Simulation summary

an Y₃Rh₂Sn(110) slab in P4/mmm (9.5 Å film) was studied in mBEEF, where its calculated band gap Eg equals 0.00 eV. a Cd₂HgTe₃(010) slab in Cmc2₁ (11.9 Å film) was studied in HSE06 hybrid DFT, where its CBM depth below vacuum equals 3.97 eV. an In₂GaP₂As(100) slab in I4̄m2 (6.1 Å film) was studied in MVS, where its CBM depth below vacuum equals 4.70 eV. a MgCuAs(112̄0) slab in P6₃mc (4.1 Å film) was studied in PET-OMAD-S (machine-learned potential), where its surface energy σ equals 0.94 J m⁻². A neutral Zn-on-Pt antisite (3-fold site) in Sr3Pt4Zn4 in Immm (33-atom cell, from the pure elements) was studied in GAM (remark: doubtful: it includes the strain energy of another functional's geometry), where its E_form equals 1.18 eV. TiNb₂ in I4/mmm was studied in r2SCAN+SOC, where its density of electronic states g(E) within roughly 0.4 eV on either side of the Fermi level equals 1.526 states/eV per atom. Within PBEsol0, Na₂CdGe₂S₆ in Cc is found to have a calculated largest energy gap near the Fermi level of 4.048 eV and a calculated HOMO-LUMO gap of 4.048 eV. Within DFT-LDA, Cs₂ZnCl₅ in P4/mmm is found to have an average volume per atom of 27.9 Å3/atom. Cadmium on the gallium site (site 1 of 4) in InGa₄NAs₄ in R3m (1 in 16) was studied in r2SCAN+D3(BJ)-ATM (remark: doubtful), where its total spin magnetic moment of the cell equals 0.419 Bohr magnetons and its largest local magnetic moment (spin contribution) equals 0.043 Bohr magnetons. a CeCo₂Ge₂(100) slab in I4/mmm (4.0 Å film) was studied in DFT (PBEsol), where its ionisation energy equals 4.17 eV. Within r2SCAN meta-GGA, a neutral tantalum vacancy defect in Ti₂TaB₆ in P3̄1m (54-atom cell) is found to have an average outward relaxation of the first-neighbor shell around the defect of -0.051 Å and a greatest distance moved by any host atom of 0.054 Å. Within HISS, VNi2Zn3 in P4/mmm is found to have a density of electronic states g(E) within roughly 0.4 eV on either side of the Fermi level of 0.369 states/eV per atom.